DFT results

the reaction ZnF* → Zn* + F* on Rh(111); RPBE//rev-vdW-DF2 (remark: this method puts whole depositions too far uphill); reaction energy (each species adsorbed separately): 0.92 eV
amorphous InGaZnO4 (a-InGaZnO4), O atom (neighbours Ga at 1.83 Å (which has 4 O), Zn at 1.97 Å (4 O), Zn at 2.04 Å (4 O), In at 2.41 Å (5 O); 2.52 Å from the defect) at interstitial H (charge -1; as H on metal; nearest metals In at 1.9 Å, Zn at 2.1 Å, Ga at 2.1 Å, Zn at 2.3 Å and In at 3.1 Å); DFT-r2SCAN (remark: not checked against measurements; a learned potential made the glass; usually not the lowest form at this charge; without the cell's charged background, about 0.2 eV higher per unit of positive charge; with the core hole its sign may differ); initial-state O 1s binding-energy shift (relative to its element's mean in the defect-free film): 0.18 eV; initial-state O 1s binding-energy shift (relative to the same atom without the defect): -0.40 eV
wurtzite Al0.67Sc0.33N(0001) film sandwiched between Al-terminated CoAl(001) electrodes under short-circuit conditions, thickness 8 cation layers, zigzag-chain ordering of the minority cation, CoAl in the CsCl structure strained to the film's in-plane lattice, single domain, abrupt interfaces; spin-polarized r2SCAN+rVV10 on geometries relaxed without spin (remark: the same calculation in HSE06 missed its lab check; sensitive to spin); electron barrier (interface that the polarization points away from): 0.72 eV; electron barrier (interface that the polarization points toward): 1.38 eV; hole barrier (interface that the polarization points away from): 2.66 eV; hole barrier (interface that the polarization points toward): 2.01 eV
interstitially incorporated N2 molecule in amorphous indium-zinc oxide (In:Zn molar ratio of 2:1), mean over positions adjacent to cavities, electron chemical potential at the CBM, measured from N2 gas; HISS (remark: a learned potential made the glass; not checked against measurements; without dispersion); formation energy (charge 0): 1.35 eV
aqueous conversion of [Cd(H2O)7]²⁺ (capped trigonal prismatic, singlet) to [Cd(H2O)6]²⁺ (octahedral, singlet), H₂O(l) used to balance the equation; LC-ωPBE-D3(BJ)/SMD//B3LYP-D4 with no outer waters (remark: not checked against measurements); standard Gibbs energy change at 25 °C: -11.4 kJ/mol
hydrogen transfer from adsorbed CH3CCH to the Si-terminated (10-11) surface of hexagonal MoSi2 to form adsorbed CH3CC; rev-vdW-DF2 (remark: a much lower path may exist); C-H distance in the transition state (breaking bond): 1.63 Å; magnitude of the transition state's imaginary frequency (rigid slab): 814 cm-1; net Bader charge on the adsorbate in the transition state: -1.96 e; zero-point correction to the forward barrier: -0.18 eV
rutile TiO2 with 2 Al for Ti and 1 O vacancy in 16 formula units, lowest arrangement found, (110) film at -2% biaxial strain, space group Fmm2, the ideal rutile cell's axes a ≤ b; DFT-PBEsol (remark: not checked against measurements; the rutile cell can't hold a distortion that may lower it; for one orientation of the dopants); lattice constant a: 4.576 Å; lattice constant b: 4.576 Å; lattice constant c: 2.874 Å; volume per formula unit: 30.05 Å³; largest deviation of a cell angle from 90°: 3.3 degrees
gas-phase dissociative ionization e⁻ + Me2SO → CH3S(O)CH2 + H⁺ + 2 e⁻, parent molecule: dimethyl sulfoxide; CCSD(T)//ωB97X-D3(BJ) (remark: not checked against measurements); thermochemical threshold energy at 0 K: 17.92 eV
tungsten atom replacing zirconium in a free-standing 1T-ZrSe2 monolayer; DFT-HSE06 (remark: such sites, shapes and spins missed their lab check); Bader charge of the W atom (charge 0): 1.44 e; net spin moment (charge -1): 3 μB; distance from the W atom to its nearest neighbour, Se (charge -1): 2.64 Å; Bader charge of the W atom (charge -1): 1.27 e
gaseous CuCp(NH3)⁺, doublet, cation of: ammine(cyclopentadienyl)copper; ωB97X-D3(BJ); Hirshfeld charge on the Cu atom: 0.51 e; Hirshfeld charge on the cyclopentadienyl ligand: 0.21 e; Hirshfeld charge on the ammine ligand: 0.28 e; Hirshfeld spin population on the Cu atom: 0.29; Hirshfeld spin population on the cyclopentadienyl ligand: 0.70; Hirshfeld spin population on the ammine ligand: 0.01
thermal ALD of Ni2Si on Ni-terminated δ-Ni2Si(100) (axes b < a < c) from NiCp2, then Si2Cl6, then H2, doses: 10 Pa for 2 s then 100 Pa for 10 s then 100 Pa for 10 s, with 5 s purges; a mean-field microkinetic model on optB88-vdW//rev-vdW-DF2 (worse than guessing on published processes) (remark: this model missed its lab check; the model has no sink for the precursor's carbon, so any that stays limits growth; a dose's limit may be the assumed depth at some temperatures); lowest temperature of the ALD window (scanned from 50 to 400 °C): 150 °C
polar orthorhombic ZrO2 with Ge substituting for 3.12% of the cations, cell and ions relaxed to zero stress, single Zr31GeO64 SQS cell; r2SCAN+rVV10; effective coordination number of Ge: 5.5; mean bond length of Ge: 1.925 Å; effective coordination number of Zr: 6.6; mean bond length of Zr: 2.142 Å; effective coordination number of O: 3.3; mean bond length of O: 2.131 Å